{"formula": "Rb2AgYF6", "sg": "I4/m, No. 87", "xc": "HSE06 with spin-orbit coupling", "difference between the direct and fundamental band gaps (HSE06+SOC) [eV]": 0.22, "HSE06 band gap reduction due to spin-orbit coupling [eV]": 0.06}
{"formula": "RbZn2Bi2", "sg": "I4/mmm, No. 139", "xc": "r2SCAN+rVV10", "D_calc [g cm⁻³]": 7.06, "decomposition energy ΔEd (compound minus competing phases) [meV atom⁻¹]": 0, "cohesive energy of the solid [eV atom⁻¹]": 2.08, "electronic density of states at the Fermi level N(EF) [per eV per atom]": 0.21}
{"formula": "Dy2Ni2As", "sg": "P6_3/mmc, No. 194", "xc": "r²SCAN", "remark": "4f moments left out; the magnetic order is undecided", "largest atomic magnetic moment [Bohr magnetons]": 0.42, "saturation magnetisation μ_0M_s [T]": 0.08, "magnitude of the spin polarization at the Fermi level [%]": 13, "energy change from FM to the most stable non-FM ordering [meV per magnetic atom]": 0.0}
{"formula": "CaPd2Sn", "sg": "Fm-3m, No. 225", "case": "wavelength: 633, thickness: 10", "xc": "PBE", "smallest eigenvalue of the plasma frequency tensor [eV]": 6.17, "optical reflectance for 633 nm light [%]": 64, "Q_LSP (−ε′/ε″) at 633 nm": 0.77, "lightness L*": 77, "a* (CIE 1976 L*a*b*)": 9, "b* color value (+ yellow, − blue)": 11}
{"formula": "CaSiP2", "sg": "I-42d, No. 122", "xc": "r2SCAN+rVV10", "enthalpy of formation [eV atom⁻¹]": -0.8}
{"formula": "RhCuH", "sg": "P4/mmm, No. 123", "xc": "PBEsol with the coupling to phonons", "Sommerfeld coefficient [mJ/(mol K²)]": 7.74}
{"formula": "Na2PtH6", "sg": "Fm-3m, No. 225", "xc": "DD-RSH-CAM with spin-orbit coupling", "computed Eg^dir − Eg (DD-RSH-CAM) [eV]": 0.87}
{"formula": "InAlTeO6", "sg": "P312, No. 149", "xc": "HSE06", "computed bandgap [eV]": 4.0}
{"formula": "Hg2GeTe4", "sg": "I-4, No. 82", "xc": "r²SCAN", "net spin moment [Bohr magnetons per atom]": 0.0}
{"formula": "Ta4AlC5", "sg": "I4/m, No. 87", "xc": "time-dependent LDA", "TDDFT principal electron energy-loss peak position [eV]": 24.5}
{"formula": "Dy2MgSi2", "sg": "P4/mbm, No. 127", "xc": "PBEsol", "mean linear thermal expansion coefficient at 300 K (full QHA, PBEsol) [ppm/°C]": 10.7, "fraction of the positive thermal expansion canceled by negative-Grüneisen modes at 300 K (PBEsol) [%]": 0.0, "magnitude of the average linear CTE at 300 K from PBEsol [ppm/°C]": 10.3}
{"formula": "ZrBeB", "sg": "I4_1md, No. 109", "xc": "PBEsol with the coupling to phonons", "Sommerfeld coefficient [mJ/(mol K²)]": 4.51}